Simulation summary

amorphous InGaZnO4 (cooled at 270 K/ps), metal atom (of those within 4 Å) whose 1s level changes most at an O vacancy (charge +2) | LAK ΔSCF on r²SCAN geometries (remark: not checked against measurements; a learned potential made the glass; without the cell's charged background, about 0.2 eV higher per unit of positive charge; most sites include a lasting rearrangement of the glass) | avg. ΔBE(Zn 2p) (5 sites bonded to 3 O, vs. mean Zn BE of the defect-free film): 0.57 eV | avg. ΔBE(Zn 2p) (6 sites bonded to 4 O, vs. mean Zn BE of the defect-free film): 0.42 eV